DFT results

## AgAlSe2 (Pna2_1)
r²SCAN+SOC results
hole effective mass mh* harmonically averaged over directions: 0.498 mₑ

## Bi3Sb3Se4S2Te3 (P1)
HSE06+D3 results
hole effective mass mh* harmonically averaged over directions: 0.872 mₑ
mixing enthalpy with respect to P-1 Bi6Se4S2Te3 and P-1 Sb6Se4S2Te3: -2.136 meV atom⁻¹

## Ca2MgHg3O6 (C2/m)
DFT-PBEsol results
hole effective mass mh* harmonically averaged over directions: 1.232 mₑ
G_Hill: 21.55 GPa
Young's modulus (Voigt–Reuss–Hill average): 59.46 GPa
highest Gamma-point phonon wavenumber of the calculated cell: 660.1 cm-1
mixing enthalpy with respect to R-3m MgHgO2 and R-3m CaHgO2: 14.44 meV atom⁻¹
ν (Hill average): 0.380

## ZnIn2S4 (P-42m)
DFT-HSE06 results
hole effective mass mh* harmonically averaged over directions: 0.524 mₑ

## Si8P7N (Cm)
DFT-r2SCAN results
hole effective mass mh* harmonically averaged over directions: 0.424 mₑ
optical transition energy (median): 4.195 eV

## In4TeSe2S (P2/m)
rev-vdW-DF2 results
remark: doubtful: the gap is so narrow that the bands may be inverted
hole effective mass mh* harmonically averaged over directions: 0.089 mₑ

## ZnAl4As4Se (R3m)
vdW-DF3-opt2 results
hole effective mass mh* harmonically averaged over directions: 0.277 mₑ

## Ba2Sn3O8 (C2/m)
DFT (LDA) results
hole effective mass mh* harmonically averaged over directions: 2.166 mₑ